Simulation summary

Hf2Ti4NiSb [Pm, monoclinic], +1.6% biaxial strain parallel to (100) by HSE12s → atomic volume 18 Å3/atom